Simulation summary

1L-SiSe in the SnS-type phase, relaxed from a polar start
functional: HSE06 on r²SCAN+rVV10 geometries
remark: not checked against measurements; another form is lower than the polar one
2D polarization (in-plane): 597 pC/m
cation effective charge over the full polar displacement: 4.3 e